single-layer WSe<sub>2</sub> nanosheet, one impact of a neutral 5 eV H atom, incident along the normal, aimed at a point 0.1 Å from the highest W atom, on a line that passes 1.84 Å from Se at the top and 1.87 Å from Se at the top, slab at 0 K
functional: r2SCAN molecular dynamics
remark: not checked against measurements; the error in the total energy is over a tenth of the energy lost; one trajectory, not a mean
kinetic energy of the reflected hydrogen atom: 4.82 eV
fraction of incident energy retained by the reflected H: 96.3 %